With RPBE on rescaled rev-vdW-DF2 geometries, we obtain for out-diffusion of carbon at the (100) face of palladium (1.6 C atoms/nm², from its most stable site up to 2.15 Å deep to that on the surface) an overall energy barrier without zero-point correction of 0.84 eV.

With r²SCAN+rVV10, we obtain for the etch step *WCl + *Cl → WCl2(g) (the W is an adatom, and takes Cl from the terrace) on Cl-covered W(110) (0.9 Cl atoms per nm² on the terrace) (1.13 nm² cell) (remark: not checked against measurements; a higher saddle may lie on the way; the open-shell product is less sure) an overall activation barrier including product desorption (maximum energy increase from any state to a subsequent one) of 6.97 eV.

Calculations on the reaction O-H* + Sn(NMe2)4 → O-Sn(NMe2)3* + HNMe2 (first ligand exchange) on low-cristobalite SiO2(101) with 4.9 single silanol groups per square nanometre (1.63 nm² cell) with HSE06-D3(BJ)//r²SCAN+rVV10 (remark: r2SCAN+rVV10 missed its lab check on barriers; no saddle was found; the barrier from the intact adsorbed state is unknown) yield an effective energy barrier including the desorption step (largest climb from any state to any later state) of 0.50 eV.

Calculations on inward diffusion of H at the Rh(111) surface (the most weakly bound atom of an adsorbed layer of 10.6 H atoms/nm² (6 per cell), with the others left on the surface, from its most stable site up to 2.15 Å deep to that 2.15 to 4.3 Å deep) with rev-vdW-DF2 (remark: not checked against measurements) yield an overall energy barrier without zero-point correction of 0.53 eV, a change in the energy barrier on including zero-point energy of 0.06 eV and a pre-exponential factor at 300 °C of 7.4e+12 s⁻¹.